{"formula": "4H-SiC(0001), with one OH on each top Si atom", "case": "ordered monolayer of the silanetriol C6H3F5O3Si (O-H* + R-Si(OH)3 → O-Si(OH)2R* + H2O, R = pentafluorophenyl)", "xc": "r²SCAN+rVV10 on rev-vdW-DF2 geometries", "remark": "this kind of calculation missed its lab check; on the hexagonally stacked one of this polytype's two terraces; the silanes aren't cross-linked", "optimal packing density among 3.05, 3.49 and 4.07 (lowest energy per molecule) [molecules/nm²]": 3.05}
{"formula": "bare (111)-oriented platinum surface", "case": "ordered monolayer of the amine C12H27N (R-NH2 → RNH2*, R = dodecyl)", "xc": "BEEF-vdW on rev-vdW-DF2 geometries", "remark": "this kind of calculation missed its lab check", "optimal packing density among 3.75, 4.28 and 5 (lowest energy per molecule) [molecules/nm²]": 3.75}
{"formula": "bare wurtzite ZnO(10-10)", "case": "ordered monolayer of the thiol C12H10S (R-SH → RS* + H*, R = biphenyl-4-yl, H* on a surface anion)", "xc": "r²SCAN+rVV10 on rev-vdW-DF2 geometries", "remark": "this kind of calculation missed its lab check", "optimal packing density among 2.39, 2.98 and 3.98 (lowest energy per molecule) [molecules/nm²]": 2.39}
{"formula": "bare (10-10)-oriented AlN surface", "case": "ordered monolayer of the carboxylic acid C7H6O2 (R-COOH → RCOO* + H*, R = phenyl, H* on a surface anion)", "xc": "r²SCAN+rVV10 on rev-vdW-DF2 geometries", "remark": "this kind of calculation missed its lab check", "optimal packing density among 2.59, 3.24 and 4.32 (lowest energy per molecule) [molecules/nm²]": 3.24}
{"formula": "bare monoclinic WO3(001)", "case": "ordered monolayer of the phosphonic acid C7H9O3P (R-PO(OH)2 → RPO3H* + H*, R = benzyl, H* on a surface anion)", "xc": "rev-vdW-DF2", "remark": "this kind of calculation missed its lab check; at one density or more, protons moved, so the layer isn't quite the equation's product", "preferred areal density based on per-molecule energy (1.84 versus 3.69) [molecules/nm²]": 3.69}
{"formula": "bare Ni(111)", "case": "ordered monolayer of the carboxylic acid C7H5F9O2 (R-COOH → RCOO* + ½ H2, R = 1H,1H,2H,2H-perfluorohexyl)", "xc": "optB88-vdW on rev-vdW-DF2 geometries", "remark": "this kind of calculation missed its lab check", "optimal packing density among 2.4, 2.75 and 3.21 (lowest energy per molecule) [molecules/nm²]": 2.40}
{"formula": "bare (111)-oriented gold surface", "case": "ordered monolayer of the sulfonic acid C18H38O3S (R-SO3H → RSO3* + ½ H2, R = octadecyl)", "xc": "rev-vdW-DF2", "remark": "this kind of calculation missed its lab check; without the herringbone reconstruction", "optimal packing density among 3.43, 3.92 and 4.58 (lowest energy per molecule) [molecules/nm²]": 4.58}
{"formula": "bare (111)-oriented iridium surface", "case": "ordered monolayer of the sulfonic acid C4H10O3S (R-SO3H → RSO3* + ½ H2, R = butyl)", "xc": "BEEF-vdW on rev-vdW-DF2 geometries", "remark": "this kind of calculation missed its lab check", "optimal packing density among 3.93, 4.49 and 5.24 (lowest energy per molecule) [molecules/nm²]": 3.93}
{"formula": "bare (110)-oriented RuAl surface", "case": "ordered monolayer of the phosphonic acid C11H25O4P (R-PO(OH)2 → RPO3H* + ½ H2, R = 11-hydroxyundecyl)", "xc": "BEEF-vdW on rev-vdW-DF2 geometries", "remark": "this kind of calculation missed its lab check; r2SCAN+rVV10's magnetism here may be an artefact", "preferred areal density based on per-molecule energy (3.19 versus 3.99) [molecules/nm²]": 3.19}
{"formula": "bare (110)-oriented NiAl surface", "case": "ordered monolayer of the phosphonic acid C11H26NO3P (R-PO(OH)2 → RPO3H* + ½ H2, R = 11-aminoundecyl)", "xc": "rev-vdW-DF2", "remark": "this kind of calculation missed its lab check", "preferred areal density based on per-molecule energy (3.46 versus 4.33) [molecules/nm²]": 4.33}
{"formula": "bare tetragonal SrTiO3(001), SrO-ended", "case": "ordered monolayer of the thiol C18H38S (R-SH → RS* + H*, R = octadecyl, H* on a surface anion)", "xc": "BEEF-vdW on rev-vdW-DF2 geometries", "remark": "this kind of calculation missed its lab check; at one density or more, protons moved, so the layer isn't quite the equation's product", "preferred areal density based on per-molecule energy (3.3 versus 4.95) [molecules/nm²]": 3.30}
{"formula": "bare (110)-oriented tantalum surface", "case": "ordered monolayer of the amine C18H39N (R-NH2 → RNH2*, R = octadecyl)", "xc": "BEEF-vdW on rev-vdW-DF2 geometries", "remark": "this kind of calculation missed its lab check", "optimal packing density among 3.72, 4.35 and 5.21 (lowest energy per molecule) [molecules/nm²]": 4.35}
{"formula": "bare rutile TiO₂(110)", "case": "ordered monolayer of the carboxylic acid C3H6O2 (R-COOH → RCOO* + H*, R = ethyl, H* on a surface anion)", "xc": "BEEF-vdW on rev-vdW-DF2 geometries", "remark": "this kind of calculation missed its lab check; sensitive to the slab's thickness; at one density or more, not every molecule is bonded to the surface; at one density or more, protons moved, so the layer isn't quite the equation's product", "optimal packing density among 2.61, 3.49 and 5.23 (lowest energy per molecule) [molecules/nm²]": 2.61}
{"formula": "bare Rh(111)", "case": "ordered monolayer of C6H6O (R-OH → RO* + ½ H2, R = phenyl)", "xc": "optB88-vdW on rev-vdW-DF2 geometries", "remark": "this kind of calculation missed its lab check; at one density or more, a ring has leant over, and binds through its carbons", "optimal packing density among 3.22, 4.02 and 4.6 (lowest energy per molecule) [molecules/nm²]": 4.02}
{"formula": "bare (110)-oriented niobium surface", "case": "ordered monolayer of the phosphonic acid C12H27O3P (R-PO(OH)2 → RPO3H* + ½ H2, R = dodecyl)", "xc": "BEEF-vdW on rev-vdW-DF2 geometries", "remark": "this kind of calculation missed its lab check", "optimal packing density among 3.72, 4.34 and 5.21 (lowest energy per molecule) [molecules/nm²]": 3.72}
{"formula": "bare rutile SnO₂(110)", "case": "ordered monolayer of the phosphonic acid C12H27O3P (R-PO(OH)2 → RPO3H* + H*, R = dodecyl, H* on a surface anion)", "xc": "r²SCAN+rVV10 on rev-vdW-DF2 geometries", "remark": "this kind of calculation missed its lab check; sensitive to the slab's thickness; at one density or more, not every molecule is bonded to the surface; at one density or more, a proton has passed between the heads, so the equation gives their average form; at one density or more, protons moved, so the layer isn't quite the equation's product", "optimal packing density among 2.33, 3.11 and 4.66 (lowest energy per molecule) [molecules/nm²]": 2.33}
{"formula": "bare hexagonal La₂O₃(0001)", "case": "ordered monolayer of the thiol C10H5F17S (R-SH → RS* + H*, R = 1H,1H,2H,2H-perfluorodecyl, H* on a surface anion)", "xc": "optB88-vdW on rev-vdW-DF2 geometries", "remark": "this kind of calculation missed its lab check; at one density or more, includes a rearrangement of the surface", "optimal packing density among 2.49, 2.99 and 3.74 (lowest energy per molecule) [molecules/nm²]": 3.74}